When CaIn2Ge2 in P-3m1 is calculated with optB88-vdW (remark: doubtful: it includes the strain energy of another functional's geometry), the formation energy is -0.26 eV per atom.
We ran r2SCAN on SrNiSO2 in Cmcm, orthorhombic and found that its formation energy is -1.53 eV per atom.